DFT results

* orthorhombic Cu₂GeSe₃ (Imm2, #44), +0.5% (001) biaxial strain: r2SCAN longest Ge–X distance (X = first-shell neighbor) 2.508 Å, ε_zz (z normal to the (001) plane) -0.626 %
* orthorhombic Cu₂GeTe₃ (Imm2, #44): r2SCAN longest Ge–X distance (X = first-shell neighbor) 2.712 Å